Simulation summary

With r²SCAN+rVV10, we obtain for a polar o-phase (Pca21) Hf₀.₅Zr₀.₅O₂ (001) film with 6 layers of metal ions and vacuum on both sides (polar axis ∥ c, Hf–Zr alternating planes, 1×2 cell, 2(OH⁻ on +P face + H⁺ on −P face), 2 Dy on Hf and 1 V_O per 53 Å² cell, dopants at the −P surface, in its outermost cation layer) (remark: not checked against measurements; includes a lasting rearrangement of the host) an ECN_av(Dy) of 5.4, a ⟨d_bond⟩ of Dy of 2.243 Å, an avg. Dy partial charge (Bader) of 2.10 e, a distance between the two closest Dy atoms of 3.45 Å, a minimum distance between Dy and the oxygen vacancy of 4.26 Å and an average change in the vectors between bonded atoms far from any dopant of 0.01 Å.